Simulation summary

Compound; Symmetry; Case; Theory; Remark; Result
GaCu2BSe4; Ama2; -; PET-OMat-S (machine-learned potential); -; volume 20.0 Å³ per atom
ordered Cs2.5K0.5Bi; P-6m2; -; GGA-PBEsol; -; density of states within about 0.2 eV of the Fermi level 0.364 states/eV per atom
Sc6C; P-31m; -; GGA-PBEsol; -; "elastic constant C33 118.4 GPa; elastic constant C44 20.50 GPa; Poisson's ratio (Hill average) 0.304; longitudinal speed of sound in a polycrystal 5.559 km/s; transverse speed of sound in a polycrystal 2.950 km/s; elastic Debye temperature 353.9 K"
Ti6NiAl; Pm-3; -; GGA-PBEsol; -; volume 15.3 Å³ per atom
C5H13N3O3; P-1; -; r²SCAN+rVV10; doubtful; mean electron mass 6.49 electron masses
scandium monotelluride; P6_3/mmc; (0001) in-plane biaxial strain of +2%; DFT-LDA; -; "density of states within about 0.2 eV of the Fermi level 0.540 states/eV per atom; energy relative to the unstrained cell 5.148 meV/atom; mean in-plane stress, positive in tension 1.758 GPa"
Co2MnB4; Immm; up-up-down-down spin configuration; HSE06 hybrid DFT; -; largest spin moment on one atom 2.797 μB
ordered Hg0.2Mg0.8S; I-4; -; r2SCAN meta-GGA; -; "lattice constant a 9.016 Å; lattice constant c 5.709 Å; density 3.279 g/cm³; mean distance to the nearest neighbour 2.456 Å"
C6H3I3; P2_12_12_1; external pressure of 6 GPa; DSH; -; calculated band gap 3.94 eV
ordered MgGeS1.5Se0.5; R-3m; -; PET-OMat-S (machine-learned potential); -; volume 19.8 Å³ per atom
Hf3Zr3PtLi; R3; -; PET-OMat-S (machine-learned potential); -; "shear modulus (Hill average) 13.28 GPa; Young's modulus (Hill average) 38.07 GPa; elastic constant C11 114.0 GPa; elastic constant C12 76.44 GPa; elastic constant C13 94.64 GPa; elastic constant C33 101.8 GPa"
Co8Nb; I4/mmm; -; GGA-PBEsol; -; volume 11.0 Å³ per atom